First-principles data

Q: What does DFT (PBEsol) give for diffusion of the W vacancy along the (103)[010] symmetric tilt grain boundary in C11b WSi2 (remark: not checked against measurements)?
A: The defect segregation energy with respect to bulk WSi<sub>2</sub> (negative = bound) is -0.82 eV.